Simulation summary

I-43d Bi4Si3O12(100) on P4/mbm KAlF4(001) was studied in r2SCAN+rVV10, where its work of separation equals 0.0896 J/m², its shortest distance across equals 2.73 Å and its interface dipole equals -0.0268 eV.
Within r2SCAN+rVV10, a Sb (0001)/Ho (0001) junction is found to have a work of separation of 1.66 J/m², a shortest distance across of 2.89 Å and a contact potential of 0.886 eV.
Within r2SCAN+rVV10, a MgF2 (101)/Ca2SnO4 (010) junction is found to have a work of separation of 0.825 J/m², a shortest distance across of 2.01 Å and an interface dipole of 1.25 eV.
Fm-3m TiN(100) on Fm-3m BaF2(111), fit 3 was studied in r2SCAN+rVV10 (remark: this method failed a lab check: work of separation), where its work of separation equals 0.548 J/m².
R-3m Al4C3(0001) on Cmce P(010) was studied in r2SCAN+rVV10, where its work of separation equals 0.502 J/m², its shortest distance across equals 2.68 Å and its interface dipole equals -0.215 eV.
Within r2SCAN+rVV10, a Ti3AlN (100)/hexagonal BN (0001) junction, coincidence cell 2 (remark: this method failed a lab check: work of separation) is found to have a work of separation of 0.410 J/m².
an In (110)/GaP (110) junction, coincidence cell 2 was studied in r2SCAN+rVV10 (remark: this method failed a lab check: work of separation), where its work of separation equals 0.985 J/m².
a LiCl (100)/PdSe (001) junction was studied in r2SCAN+rVV10, where its work of separation equals 0.431 J/m², its shortest distance across equals 2.47 Å and its interface dipole equals -0.934 eV.